First-principles data

## Mo(110) with one threefold-site O atom per two top-layer Mo atoms (2×1 periodicity), surface Mo atom (bonded to 2 O, H and 10 Mo; 1.1 Å below the adsorbate-free surface's top heavy atom) beside reacted HBr (split into Br (on Mo) and H (on Mo)), coverage 0.89 × 10¹⁴ cm⁻²
r2SCAN ΔSCF on r2SCAN+rVV10 geometries results
remark: other products may be lower
core-level Mo 3d5/2 binding energy (from the Fermi level, calibrated to one measured line): 228.34 eV
core-level Mo 3d5/2 binding-energy shift (relative to the substrate's own line): 0.44 eV
initial-state part of the Mo 3d5/2 shift (relative to the substrate's own line): 0.54 eV
final-state (screening) part of the Mo 3d5/2 shift (relative to the substrate's own line): -0.10 eV